Computed values

compound; space group; system; theory; remark; result
Cd3ZnO4; P-43m; -; GGA-PBE; -; volume 16 Å³ per atom
Y2HfGeO7; Cm; +1.6% [010] uniaxial strain, lateral dimensions fixed; GGA-PBEsol; -; "lowest q = 0 optical phonon frequency ν_opt (minus sign if imaginary) 100.5 1/cm; average high-frequency dielectric constant 3.616; n∞ (orientational average) 1.901"
PbFe2TiO6; R3; -; TPSS; doubtful: it includes the strain energy of another functional's geometry; formation energy per atom -1.7 eV atom⁻¹
Cs2Te3; Cmc2_1; -; DFT-LDA; -; effective mass of electrons 0.62 m_0
Hg3SSeTe; P3m1; -; PBE+D3; -; lowest q = 0 optical phonon frequency ν_opt (minus sign if imaginary) 11.93 1/cm
Sc2Al3BN6; Cm; -; DFT-LDA; doubtful: it includes the strain energy of another functional's geometry; formation energy per atom -1.6 eV atom⁻¹
BaPO3; P2_1/c; under uniaxial strain of -1.5% in the [100] direction; GGA-PBEsol; -; "d_max from Ba to its first coordination shell 3.002 Å; average transverse strain 0.501 %"
TaRe3S4Te4; R3m; -; GGA-PBE; -; density of states N(E) averaged over approximately EF ± 0.4 eV 0.409 states/eV per atom
In4P2AsSb; Pm; -; r²SCAN; -; "minimum distance from As to its nearest neighbors 2.616 Å; d_max from As to its first coordination shell 2.698 Å"
RuCo3Si8; R-3m; -; PET-OMat-S (machine-learned potential); -; bulk modulus B 159 GPa
Ba3HfO5; I4/mcm; -; DFT-LDA; -; bulk modulus B 76 GPa
NiAs-type AlP; -; +0.5% isotropic strain within the (0001) plane; r²SCAN; -; volume 16 Å³ per atom
WMo2ReS8; P3m1; -2% isotropic strain within the (0001) plane; PBE+D3(BJ); -; "length of lattice vector a 3.086 Å; cell parameter along the c axis 24.30 Å; ρ_calc 6.782 g/cm³; mean distance to the closest neighbouring atom 2.393 Å; minimum distance from Re to its nearest neighbors 2.400 Å; d_max from Re to its first coordination shell 2.402 Å"
CdB4Ge; Pmmm; -; rSCAN; doubtful: it includes the strain energy of another functional's geometry; formation energy per atom 0.6 eV atom⁻¹
Ge2SSe; P4/nmm; -; optB86b-vdW; doubtful: it includes the strain energy of another functional's geometry; formation energy per atom -0.3 eV atom⁻¹
WSTe; -; two-dimensional structure, both in-plane lattice constants changed by -0.5%; GGA-PBE; -; calculated VBM–CBM gap 1.3 eV